DFT results

HSE06 run on GeBiSbTe4, sheet finished: calculated band gap = 0.65 eV
HISS run on A15 Cr3Pt [Pm-3n] finished: calculated band gap = 0.00 eV
revM06 run on CsUF6 [R-3] finished: calculated band gap = 7.18 eV
HSE12s run on Zn2AgS4 [Fd-3m] finished: calculated band gap = 0.00 eV